Computed values

Sr2Pb [Fm-3m]
functional: WC
hole effective mass (harmonic mean over directions): 0.433 m_0
polycrystalline shear modulus in the Voigt-Reuss-Hill approximation: 15.41 GPa
Young's modulus (Voigt–Reuss–Hill average): 38.39 GPa
elastic constant C$_{11}$: 52.09 GPa
elastic constant C$_{12}$: 11.64 GPa

Bi$_{2}$Sb$_{4}$O$_{8}$S [P$\bar{1}$, triclinic]
functional: GGA-PBEsol
hole effective mass (harmonic mean over directions): 0.983 m_0
polycrystalline shear modulus in the Voigt-Reuss-Hill approximation: 20.56 GPa
Young's modulus (Voigt–Reuss–Hill average): 48.19 GPa
ω$_{max}$(Γ) of the simulation cell: 668.1 cm⁻¹
ν$_{H}$: 0.172
longitudinal sound velocity v$_{l}$ (polycrystalline): 2.783 km/s

AgInSnTe$_{4}$ [I$\bar{4}$, tetragonal]
functional: r²SCAN
hole effective mass (harmonic mean over directions): 0.225 m_0

Ag2CuVTe4 [P-42m]
functional: HISS
remark: doubtful
hole effective mass (harmonic mean over directions): 0.634 m_0

PbAg$_{2}$SiS$_{3}$Se [P1, triclinic]
functional: rev-vdW-DF2
hole effective mass (harmonic mean over directions): 0.555 m_0

Ga$_{2}$AlP$_{2}$N [Imm2, orthorhombic]
functional: BEEF-vdW
hole effective mass (harmonic mean over directions): 0.473 m_0

Y$_{2}$H$_{2}$Se$_{3}$S [Pm, monoclinic]
functional: r2SCAN+D3(BJ)
hole effective mass (harmonic mean over directions): 0.577 m_0
ω$_{max}$(Γ) of the simulation cell: 2382 cm⁻¹
ΔE$_{mix}$ vs. Pmn21 YHSe$_{2}$ and Pmn21 YHS$_{2}$: 11.39 meV per atom

MgPb4Te3SSe [Cm]
functional: GGA-PBEsol
hole effective mass (harmonic mean over directions): 0.147 m_0
polycrystalline shear modulus in the Voigt-Reuss-Hill approximation: 24.42 GPa
Young's modulus (Voigt–Reuss–Hill average): 62.64 GPa
ω$_{max}$(Γ) of the simulation cell: 193.6 cm⁻¹
ΔE$_{mix}$ vs. C2/m MgPb$_{4}$S$_{4}$Se and C2/m MgPb$_{4}$Te$_{4}$Se: 17.81 meV per atom
ν$_{H}$: 0.282

MgHg$_{2}$S$_{3}$ [Cmc2$_{1}$, orthorhombic]
functional: optB86b-vdW
hole effective mass (harmonic mean over directions): 0.309 m_0

In3AlO6 [P-6m2]
functional: r²SCAN
remark: doubtful
hole effective mass (harmonic mean over directions): 4.950 m_0

Ga$_{2}$SiTe [I$\bar{4}$2d, tetragonal]
functional: r²SCAN
hole effective mass (harmonic mean over directions): 0.167 m_0

orthorhombic Zn6SeSTe4 [I222]
functional: r²SCAN
hole effective mass (harmonic mean over directions): 0.344 m_0

CdSnS2 [P63mc]
functional: MS2
hole effective mass (harmonic mean over directions): 0.931 m_0

Rb2CdZrO4 [I-4]
functional: r²SCAN
hole effective mass (harmonic mean over directions): 3.209 m_0

Ir$_{4}$As$_{4}$Se$_{3}$S [R3, rhombohedral]
functional: SCAN+rVV10
hole effective mass (harmonic mean over directions): 0.444 m_0

Sr$_{3}$SnSe$_{4}$ [Pm$\bar{3}$m, cubic]
functional: GGA-PBEsol
hole effective mass (harmonic mean over directions): 0.053 m_0
polycrystalline shear modulus in the Voigt-Reuss-Hill approximation: 27.14 GPa
Young's modulus (Voigt–Reuss–Hill average): 68.26 GPa
ω$_{max}$(Γ) of the simulation cell: 158.1 cm⁻¹
ν$_{H}$: 0.258
longitudinal sound velocity v$_{l}$ (polycrystalline): 4.083 km/s

wurtz-stannite Ag$_{2}$ZnSiS$_{4}$
functional: PBEsol+D3
hole effective mass (harmonic mean over directions): 1.068 m_0

Li$_{2}$BaP$_{2}$ [I4/mmm, tetragonal]
functional: SCAN+rVV10
hole effective mass (harmonic mean over directions): 0.509 m_0

TlAlPAs [P$\bar{4}$m2, tetragonal]
functional: r2SCAN+D3(BJ)
hole effective mass (harmonic mean over directions): 0.122 m_0

Cu$_{2}$TeI$_{6}$ [R$\bar{3}$, rhombohedral]
functional: vdW-DF2
remark: doubtful
hole effective mass (harmonic mean over directions): 0.607 m_0

NaCuHgHfSSe$_{3}$ [P1, triclinic]
functional: r²SCAN
hole effective mass (harmonic mean over directions): 1.541 m_0

ZnGa$_{2}$Se$_{2}$Te$_{2}$ [P1, triclinic]
functional: r2SCAN+D3(BJ)-ATM
hole effective mass (harmonic mean over directions): 0.296 m_0

FrKF$_{2}$ [R$\bar{3}$m, rhombohedral]
functional: r²SCAN
remark: doubtful
hole effective mass (harmonic mean over directions): 3.348 m_0

Li2RhO2F [P-3m1]
functional: SCAN+rVV10
remark: doubtful
hole effective mass (harmonic mean over directions): 4.916 m_0